PBE0-D3(BJ) run on gas-phase reaction Lu(OMe)3 → Lu(OMe)2 + OMe (remark: not checked against measurements) finished: ΔH_diss(298 K) of the bond = 417.8 kJ mol⁻¹, ΔrS(298 K, 1 bar) = 141 J/(mol K)